Task: estimate the r2SCAN result for Ti₄NbCN₄ (I4/mmm, #139).
Answer: resistivity at 300 K of a square wire 8 nm wide in r2SCAN 29.1 μΩ cm

Task: estimate the r2SCAN result for TaZn₃ (Pm3̄m, #221).
Answer: volume 15 Å³ per atom

Q: What does DD-r²SCANH with spin-orbit coupling give for CuZn2GaS4 (P2221)?
A: The excess of the least direct gap over the band gap by DD-r2SCANH is 0.00 eV.

Task: estimate the r2SCAN result for the (0001) surface plane of ZnPd₃O₇ (R3̄, #148).
Answer: surface energy 0.3 J/m²

Task: estimate the HSE06 result for Na2Pb2Te3 (R-3m).
Answer: calculated band gap 1.7 eV

Task: estimate the r²SCAN+rVV10 result for TiSn₃O₅ (R3, #146).
Answer: energy of formation -1.9 eV per atom

Task: estimate the r²SCAN+rVV10 result for Sn2SiS4 (P21).
Answer: volume 24 Å³ per atom

Q: What does r2SCAN give for ZnSiO₃ (P2₁, #4)?
A: The electronic permittivity by r2SCAN is 2.69.

Q: What does G0W0@r²SCAN give for InTe (Fm3̄m, #225)?
A: The lifetime of electrons at 2 eV by G0W0 is 12.3 fs, the inelastic mean free path of electrons at 2 eV by G0W0 is 9.5 nm, the inelastic mean free path of electrons at 5 eV by G0W0 is 2.5 nm, the lifetime of holes at 2 eV by G0W0 is 8.6 fs and the inelastic mean free path of holes at 2 eV by G0W0 is 6.4 nm.

Q: What does HSE06 give for monazite-type SrCrO₄ (temperature: 300)?
A: The lattice thermal conductivity in HSE06 at 300 K in the best direction is 1.26 W/(m K), the mean lattice thermal conductivity with one isotope of each element at 300 K by the Boltzmann equation in HSE06 is 1.14 W/(m K), the share of the heat-carrying phonons' scattering that is by four-phonon collisions at 300 K by the Boltzmann equation in HSE06 is 25.7 %, the free path beyond which half of the heat is carried at 300 K by the Boltzmann equation in HSE06 is 4.5 nm, the lattice thermal conductivity along a at 300 K by the Boltzmann equation in HSE06 is 0.98 W/(m K) and the lattice thermal conductivity along b at 300 K by the Boltzmann equation in HSE06 is 1.17 W/(m K).

Q: What does r²SCAN+rVV10 give for In₄Te₂S (P2/m, #10)?
A: The bulk modulus is 31 GPa.

Task: estimate the DD-RSH-CAM with spin-orbit coupling result for alpha-NbO₂.
Answer: calculated excess of the least direct gap over the band gap by DD-RSH-CAM 0.16 eV